Simulation summary

a free-standing (10-10) film of 6 cation layers cut from wurtzite (P63mc) ZnO, 2×1 cell, with 5 H2O taken up on each face per 34 Å² cell | r2SCAN+rVV10 (remark: not checked against measurements) | surface stress along the cell's 6.46 Å edge (positive if tensile) -3.06 N/m | surface stress perpendicular to the cell's 6.46 Å edge (positive if tensile) -4.09 N/m | magnitude of the shear surface stress along the cell's 6.46 Å edge 0.04 N/m